Calculated properties

ωB97X-D3(BJ) predicts that the reactant complex of the gas-phase protolysis YCp3 + CH3OH → Y(CH3O)Cp2 + CpH (singlet) has an interatomic distance R(Y-C) for the bond cleaved during the reaction of 2.67 Å, an Y-C MBO (bond broken on reaction) of 1.38, an interatomic distance R(H-O) for the bond cleaved during the reaction of 0.96 Å, a H-O MBO (bond broken on reaction) of 0.93, an Y-O bond distance (bond that forms during the reaction) of 2.44 Å and a Mayer bond order of the Y–O bond formed in the reaction of 0.23.